Simulation summary

barium zinc bismuth fluoride BaZnBiF (P4/nmm) by r2SCAN+rVV10 => electronic DOS at the Fermi energy 0.074 per eV per atom
PtAsBr (P42/mmc) by r2SCAN+rVV10 => electronic DOS at the Fermi energy 0.17 per eV per atom
Cu7Sn (Fm-3m) by r2SCAN => electronic DOS at the Fermi energy 0.24 per eV per atom
Li-Y-Al compound LiY6Al5 (Cmmm) by r2SCAN => electronic DOS at the Fermi energy 0.40 per eV per atom
Ir-In compound Ir8In (I4/mmm) by r2SCAN => electronic DOS at the Fermi energy 1.11 per eV per atom
Y-Mg-Cu compound Y2MgCu2 (C2/c) by r2SCAN => electronic DOS at the Fermi energy 0.73 per eV per atom
Ti-Fe-Ag compound Ti5Fe4Ag (P4/mmm) by r2SCAN => electronic DOS at the Fermi energy 0.52 per eV per atom
bismuth oxide BiO2 (R3m) by r2SCAN => electronic DOS at the Fermi energy 0.15 per eV per atom
Hf4InC2P (P-6m2) by r2SCAN => electronic DOS at the Fermi energy 0.36 per eV per atom
actinium nickel iodide Ac2Ni2I (P-6m2) by r2SCAN+rVV10 => electronic DOS at the Fermi energy 0.78 per eV per atom
CaBe2Ge2-type SmNi2As2 by r2SCAN => electronic DOS at the Fermi energy 0.33 per eV per atom
Ti5Pd4Zn (Pmmm) by r2SCAN => electronic DOS at the Fermi energy 0.78 per eV per atom
Mg-Hf-Ga compound MgHf2Ga2 (P4/mbm) by r2SCAN => electronic DOS at the Fermi energy 0.33 per eV per atom
Fe2Ga3 (P-3m1) by r2SCAN => electronic DOS at the Fermi energy 0.30 per eV per atom
As1 I1 Pb2 (R-3m) by r2SCAN+rVV10 => electronic DOS at the Fermi energy 0.033 per eV per atom
BaRhSi2 (Cmcm) by r2SCAN => electronic DOS at the Fermi energy 0.36 per eV per atom